| crystal | symmetry | system | method | remark | result |
|---|---|---|---|---|---|
| W5Si3 | I4/mcm | dilute Ga solute | r2SCAN | it replaces Si | solution energy E_sol at solute saturation 0.27 eV; change in volume on solute incorporation 2.1 Å³ per solute atom |
| K3Al2As3 | P21/m | self-trapped electron | r²SCAN+rVV10 | no self-trapped carrier was found | trapping energy E_trap 0.00 eV |
| LaAg2Si2(001) slab | I4/mmm | outermost layer half a layer of Ag, subsurface Si | r2SCAN | - | E_vac − E_F 3.65 eV |
| ScIn(BO3)2 | R-3 | Mg on the Sc site (MgSc), in the growth regime where the defect forms most readily | r²SCAN with HSE06 band edges | further charges may be stable | defect formation energy of the 0 charge state for E_F at the valence band edge 1.57 eV; defect formation energy of the -1 charge state for E_F at the valence band edge 2.84 eV |
| LaMnSbO | P4/nmm | - | r2SCAN | - | average volume per atom 21.7 Å³/atom |
| Co2B | I4/mcm | dilute Ba solute on Co's site | r2SCAN | - | solution energy E_sol at solute saturation 9.17 eV; change in volume on solute incorporation 18.2 Å³ per solute atom |
| BaCaMgAsP | Cmc21 | C on As's site | r²SCAN+rVV10 with HSE06 band edges | - | E(0/+1) - E_VBM 0.09 eV; E_CBM - E(0/+1) 1.22 eV; E(-1/0) - E_VBM 0.82 eV; E_CBM - E(-1/0) 0.50 eV |
| Ag2HgSiS4 | Pmn21 | - | r2SCAN | - | average volume per atom 22.4 Å³/atom |
| La3Ni2O7-2222 | Cmcm | neutral Ni monovacancy (VNi), Ni-rich limit | r²SCAN+U | - | formation enthalpy 2.79 eV |
| CuAu-type In0.5Ga0.5As(112) slab | - | outermost layer As, subsurface InGa, from the bulk band edges | HSE06 | - | electron affinity 4.45 eV |
| Mg2Te2O7 | Cm | Cl on O's site, site 4b at 0.39 0.19 0.68, in equilibrium with the phases into which the crystal would decompose | r²SCAN with HSE06 band edges | - | midgap formation energy 2.14 eV |
| WFe4Pt(110) slab | F-43m | outermost layer half a layer of Fe, subsurface WFe2Pt | r2SCAN | - | E_vac − E_F 4.24 eV |